Computed values

When an O atom (neighbours Ga at 1.84 Å (which has 4 O), Ga at 1.96 Å (5 O), In at 2.11 Å (5 O); 2.43 Å from the defect) at an O vacancy (charge +2; the missing O was bonded to 1 In, 1 Ga and 1 Zn; nearest metals In at 2.5 Å, Zn at 2.7 Å, Ga at 2.8 Å, Zn at 3.0 Å and In at 3.1 Å) in low-density a-InGaZnO$_{4}$ model with ρ = 5.24 g·cm⁻³ is calculated with r2SCAN (remark: such values missed their lab check; a learned potential made the glass), the ¹⁷O quadrupole coupling constant (C_Q) is 2.92 MHz and the quadrupolar asymmetry is 0.20.